DFT results

* rhombohedral In2Ta4O11 (R-3c, No. 167): DFT-HSE06 magnetic moment 0.00 μB/atom
* tetragonal Ca3Pt2 (P4/mbm, No. 127): DFT-PBEsol magnetic moment 0.00 μB/atom